Compound, Space group, System, Functional, Remark, ⁸⁹Y Fermi contact coupling a_iso [MHz], Anisotropic ⁸⁹Y hyperfine parameter b (A∥ = a + 2b) [MHz]
cubic yttrium sesquioxide, "Ia-3, #206", "N-vacancy pair (N_{O}–Va_{Y}), charge 0, spin 1, on the Y site with 6 O at a mean 2.28 Å, about C1 symmetry, nucleus: Y with 5 O at 2.16 to 2.29 Å and 1 N at 2.70 Å, 2.7 Å from the atom with the most spin", DD-PBE0 on HSE06 geometries, the isotropic part lacks core polarization, -5.57, -1.16